Simulation summary

Sn2GePb5 (space group Cmm2, orthorhombic), ε_biax = +3% in the (001) plane | r2SCAN | electronic DOS in a window of about ±0.2 eV centered on the Fermi energy 0.210 states/eV per atom | energy relative to the unstrained structure 7.955 meV/atom | mean in-plane stress (negative in compression) 1.125 GPa
YNb2Ni2 (space group I4/mmm, tetragonal) | r²SCAN+rVV10 | electronic DOS in a window of about ±0.2 eV centered on the Fermi energy 1.355 states/eV per atom
MgPt2In (space group Cmcm, orthorhombic) | r2SCAN | electronic DOS in a window of about ±0.2 eV centered on the Fermi energy 0.239 states/eV per atom
Ta3Cu2Al3 (space group P3m1, trigonal) | TM | electronic DOS in a window of about ±0.2 eV centered on the Fermi energy 0.414 states/eV per atom
Ag2Cu3Al2 (space group C2/m, monoclinic), uniaxial [001] strain of -3% | optB88-vdW | electronic DOS in a window of about ±0.2 eV centered on the Fermi energy 0.263 states/eV per atom
HfZrSbN (space group P-6m2) | LAK | electronic DOS in a window of about ±0.2 eV centered on the Fermi energy 0.407 states/eV per atom
Ca2FeO2F2 (space group I4/mmm, tetragonal) | r²SCAN+rVV10 | electronic DOS in a window of about ±0.2 eV centered on the Fermi energy 0.175 states/eV per atom | spin polarization near the Fermi level -68.55 % | largest atomic spin magnetic moment 3.183 μB
CuSnAsTe (space group R3m, rhombohedral) | MS-PBEl | electronic DOS in a window of about ±0.2 eV centered on the Fermi energy 0.198 states/eV per atom | mean Fermi velocity ⟨vF⟩ 4.738 10⁵ m/s
HfNbRuCu (space group Pmmm, orthorhombic) | optB88-vdW | electronic DOS in a window of about ±0.2 eV centered on the Fermi energy 0.626 states/eV per atom | mean Fermi velocity ⟨vF⟩ 4.570 10⁵ m/s
Al5N2P2Sb (space group R3m, rhombohedral), +2.25% uniaxial deformation along [11-20], cell otherwise fixed | PBEsol (remark: doubtful) | electronic DOS in a window of about ±0.2 eV centered on the Fermi energy 0.209 states/eV per atom
Ca2HgNBi (space group P4/mmm, tetragonal) | r2SCAN | electronic DOS in a window of about ±0.2 eV centered on the Fermi energy 0.271 states/eV per atom | isotropic shear modulus μ (Hill approximation) 33.90 GPa | Hill-averaged Young's modulus 86.18 GPa | C11 113.0 GPa | C12 28.32 GPa | C13 44.68 GPa
Ti2NbSn (space group Fm-3m, cubic) | r²SCAN+D3(BJ) | electronic DOS in a window of about ±0.2 eV centered on the Fermi energy 0.725 states/eV per atom | mean Fermi velocity ⟨vF⟩ 3.509 10⁵ m/s | direction-averaged Drude plasma frequency 3.890 eV | direction-averaged resistivity scaling figure of merit (ρ0λ) 11.79 10⁻¹⁶ Ω m²
Mn (space group R-3m, rhombohedral), ε_biax = +2% in the (0001) plane | PBEsol | electronic DOS in a window of about ±0.2 eV centered on the Fermi energy 1.472 states/eV per atom | mean Fermi velocity ⟨vF⟩ 2.776 10⁵ m/s | energy relative to the unstrained structure 15.16 meV/atom | mean in-plane stress (negative in compression) 11.27 GPa
FeSi2 (space group P4/mmm, tetragonal), ε_biax = -2.4% in the (001) plane | SG4 | electronic DOS in a window of about ±0.2 eV centered on the Fermi energy 0.363 states/eV per atom | mean Fermi velocity ⟨vF⟩ 2.846 10⁵ m/s | energy relative to the unstrained structure 19.22 meV/atom | mean in-plane stress (negative in compression) -10.95 GPa
1T-PdSe2 (space group P-3m1), at 20 GPa | HSE06 | electronic DOS in a window of about ±0.2 eV centered on the Fermi energy 0.283 states/eV per atom | mean Fermi velocity ⟨vF⟩ 6.690 10⁵ m/s
Re3Ga (space group Fm-3m) | r²SCAN-L | electronic DOS in a window of about ±0.2 eV centered on the Fermi energy 0.899 states/eV per atom